First-principles data

Hf diffusion along the coincidence interface of Rh(111) with Al-terminated α-Al2O3(0001), matched at 3:1 surface cells, rotated by 30°, Al2O3 strained by -2.2% and -2.2% / RPBE (remark: the same calculation in r2SCAN missed its lab check; an idealized interface; the cell's two interfaces act on each other across the thin layer) / migration barrier of the pair of substitutional Hf and a vacancy on Rh sites (along [-101]): 1.75 eV / migration barrier of the pair of substitutional Hf and a vacancy on Rh sites (along [1-21]): 1.75 eV